DFT results

| formula | theory | Hirshfeld charge on the Ir in the first reactant [e] | Si-H distance (reacting bond in the second reactant) [Å] | Si-H Mayer bond order (reacting bond in the second reactant) | Hirshfeld charge on the Si in the second reactant [e] |
|---|---|---|---|---|---|
| the gas-phase oxidative addition Ir(CH2CHCH2)(CO)3 + SiH2Cl2 → IrH(CH2CHCH2)(SiHCl2)(CO)3 | ωB97X-D3(BJ) | 0.07 | 1.47 | 0.94 | 0.35 |